Computed values

formula & system & theory & remark & binding energy (positive if bound) relative to interstitial H 5.2 Å into the β-Ga2O3 (Fermi level at the VBM of β-Ga2O3) [eV] \\
\hline
an O vacancy with added H near the interface of amorphous SiO2 on β-Ga2O3(-201) & 1.0 Å into the β-Ga2O3 from interface 1 & DFT (r2SCAN) & one site in one model; a nearby site is lower; a lower state of another sort isn't counted; the passivant doesn't stay bonded at the defect; includes a wider rearrangement of the stack; its depth differs with its charge; not checked against measurements & 1.05 \\